compound & symmetry & method & result \\
\hline
graţianite (MnBi2S4) & - & r2SCAN and PBEsol+U & clamped-ion dielectric permittivity ε(∞) 11.1; RI 3.34; refractive index anisotropy (Δn) 0.382; reflectance in the transparent region below the gap 0.290; electronic polarizability αe 30.9 Å³ per formula unit; highest infrared-active longitudinal optical mode frequency 303 1/cm \\
cubic Cr4MnZnTe8 & F-43m, cubic & r2SCAN+rVV10 & magnetic moment per atom 1.21 μB/atom \\